PBEsol gives InAl2P3 (100) in I-4m2 (5.9 Å slab) an average nearest-neighbor distance of 2.390 angstrom, a separation of the film's two opposite outermost atomic planes of 4.511 angstrom and a shortest interatomic distance of 2.344 angstrom. PBEsol gives PdSeS (001) in P21/c (11.1 Å slab) an average nearest-neighbor distance of 2.269 angstrom, a separation of the film's two opposite outermost atomic planes of 9.353 angstrom and a shortest interatomic distance of 2.059 angstrom. PBE predicts that the (110) surface of Ta2ReRu in Fm-3m (4.5 Å film) has an average nearest-neighbor distance of 2.607 angstrom, a separation of the film's two opposite outermost atomic planes of 2.152 angstrom and a shortest interatomic distance of 2.606 angstrom. PBE gives Nb2Mo3 (100) in C2/m (13.1 Å slab) an average nearest-neighbor distance of 2.652 angstrom, a separation of the film's two opposite outermost atomic planes of 11.38 angstrom and a shortest interatomic distance of 2.543 angstrom. PBEsol predicts that TiMoSi2 (010) in P-6m2 (5.8 Å slab) has an average nearest-neighbor distance of 2.478 angstrom, a separation of the film's two opposite outermost atomic planes of 4.363 angstrom and a shortest interatomic distance of 2.454 angstrom. PBE+D3(BJ) gives a 2D form of InGaSe2 in P63mc (3L) an average nearest-neighbor distance of 2.571 angstrom, a thickness excluding van der Waals radii of 21.51 angstrom and an average interlayer spacing of 8.194 angstrom. PBEsol gives TiSiC2 (11-20) in P3m1 (9.7 Å slab) an average nearest-neighbor distance of 1.880 angstrom, a separation of the film's two opposite outermost atomic planes of 8.442 angstrom and a shortest interatomic distance of 1.792 angstrom. PBEsol predicts that the (110) surface of MgLuYAl in F-43m (5.1 Å film) has an average nearest-neighbor distance of 3.022 angstrom, a separation of the film's two opposite outermost atomic planes of 3.425 angstrom and a shortest interatomic distance of 2.930 angstrom.